Calculated properties

## Nb₄Fe₄Ge₃Si₄ (I4/mmm)
DFT-r2SCAN results
total magnetic moment per atom: 0.0 μB/atom

## BaHfSe₃ (Pnma)
r2SCANh results
ΔHf: -2.0 eV per atom

## GeTe (germanium telluride) (R3m)
vdW-DF-cx results
density: 5.81 g/cm3
decomposition energy ΔEd (compound minus competing phases): 76 meV per atom
DOS at EF: 0.14 per eV per atom
measured: GeTe (rhombohedral, low-temperature, R3m): density 6.2 g/cm³ (experimental density)

## Mn₃Ir₄Ge (P6̄m2)
DFT-r2SCAN results
density: 14.87 g/cm3
decomposition energy ΔEd (compound minus competing phases): 181 meV per atom
cohesion energy: 5.51 eV per atom
DOS at EF: 0.57 per eV per atom

## NaAcAlNbO₆ (R3)
DFT-r2SCAN results
volume: 12 Å³/atom

## Ag₃PtSbTe₄ (P3̄m1)
r2SCAN+rVV10 results
volume: 25 Å³/atom

## Co₂Mo₅N₈ (P2/m)
DFT-r2SCAN results
bulk modulus K: 275 GPa

## Sc3HfH8 (Cmmm), (010) surface
DFT-r2SCAN results
surface formation energy: 1.4 J m-2

## SrYGaTe₄ (C2/m)
DFT-r2SCAN results
ΔHf: -1.3 eV per atom

## Ca₄TeSe₃ (R3̄m), (011̄8) facet
r2SCAN+rVV10 results
ionization potential (IP): 4.5 eV

## TcNiSi2 (P21)
DFT-r2SCAN results
density: 7.17 g/cm3
decomposition energy ΔEd (compound minus competing phases): 109 meV per atom
cohesion energy: 5.50 eV per atom
DOS at EF: 0.41 per eV per atom

## GeVO4 (Cmmm), double counting: following, bands: r2scan, kelvin: 600
r2SCAN+DMFT at 600 K results
share of the density of states projected onto magnetic ions at the poorer edge of that gap: 84 %